Simulation summary

HSE06 on r2SCAN geometries run on low-density a-InGaZnO4 model with ρ = 4.75 g·cm⁻³, O atom (bonded to 3 Ga; 3.96 Å from the defect) at interstitial H (charge -1; as H on metal; nearest metals Ga at 1.5 Å, Ga at 3.2 Å and In at 4.0 Å) (remark: such values missed their lab check; a learned potential made the glass; usually not the lowest form at this charge) finished: ¹⁷O C_Q = 5.27 MHz